Within r²SCAN+D3(BJ), β-Li2SO4 [P21/c] (-2.25% uniaxial strain along [010], other dimensions held) is found to have a mean electron mass of 0.63 m_e. Within r2SCAN, TaVNb2O10 [No. 8] (at a pressure of 10 GPa) is found to have a mean electron mass of 0.78 m_e. TiSnS4 [No. 156] was studied in PBE+D3(BJ), where its mean electron mass equals 0.78 m_e. AgF2H [R-3m] was studied in revPBE+D3(BJ), where its mean electron mass equals 0.59 m_e. Within LDA, PbZnSe2 [No. 156] is found to have a mean electron mass of 0.34 m_e. Within r2SCAN, Ta3VO10 [No. 6] is found to have a mean electron mass of 2.55 m_e. Within r2SCAN, Hf2PtNiGe2 [No. 115] is found to have a mean electron mass of 0.67 m_e. Within PBEsol, MgSiO3 [No. 12] (uniaxially strained by +2.25% along [010], zero transverse strain) is found to have a mean electron mass of 0.41 m_e. Within r2SCAN, Li2TaNbO6 [R3] (at 3 GPa) (remark: doubtful: the result may have an error that comes from the set-up or the analysis) is found to have a mean electron mass of 1.37 m_e. InGa3S4 [P3m1] was studied in PBE+D3(BJ), where its mean electron mass equals 0.18 m_e. ScPb2TaO6 [No. 38] (biaxially strained by +4.5% in the (100) plane, cell otherwise fixed) was studied in PBE, where its mean electron mass equals 0.43 m_e. Al2AsSb [No. 160] was studied in PBE+D3(BJ), where its mean electron mass equals 0.11 m_e. GeSi2N4 [No. 160] was studied in PBE, where its mean electron mass equals 0.38 m_e. TiO2-II [Pbcn] (+1.6% uniaxial strain along [001], other dimensions held) was studied in LAK (remark: doubtful), where its mean electron mass equals 2.05 m_e. As measured, unstrained TiO2 (anatase, I41/amd) has an electron mass of 1 m_e (approximate). CoMgAl4O8 [No. 216] was studied in PBEsol, where its mean electron mass equals 2.86 m_e. Within PBE, LaLuTa2O8 [No. 5] ((001) biaxial strain, ε = +2%) (remark: doubtful) is found to have a mean electron mass of 1.71 m_e.